HSEsol run on Al3CoRhIr [No. 99] finished: density of states N(E) averaged over approximately E_F ± 0.2 eV = 0.217 states/eV per atom, spin polarization near E_F = 35.28 %, maximum spin magnetic moment on a single atom = 1.190 μ_B
r2SCAN run on Y3Sc2In2N7 [Imm2], Sn substituting for In (site 2 of 2), 1 in 4 finished: substitution energy E_sub = 0.7 eV
PBEsol run on Pt4Rh3Ru2(001) [No. 12], 11.6 Å film finished: E_surf = 2.3 J m-2
r2SCAN run on Pb8ScZr7 [No. 8] finished: mean bond length at the Sc site for 5-fold coordination = 2.970 Å, mean bond length at the Zr site for 5-fold coordination = 2.991 Å
GAM run on SnIn15La8Ca4Sr4 [No. 160] finished: density of states N(E) averaged over approximately E_F ± 0.4 eV = 0.850 states/eV per atom
HSE06 run on MoNbTaP3 [No. 38] finished: calculated band gap E_g = 0.0 eV
r2SCAN run on Zn2SeTe [Pmm2], As substituting for Te (site 2 of 2), 16.7% As finished: calculated width of the largest electronic gap close to E_F = 1.033 eV, calculated HOMO-LUMO energy gap ΔE_HL = 0.000 eV [experimental value: undoped ZnSe0.5Te0.5 (alloy, F-43m): band gap 2.3 eV]
HSE06 run on Sc6Te5 [No. 12] finished: calculated band gap E_g = 0.0 eV